- C15 HfZn2, +1.6% equibiaxial strain in (001): PET-OMat-S (machine-learned potential) energy relative to the unstrained cell 5.173 meV/atom, mean in-plane stress, positive in tension 3.044 GPa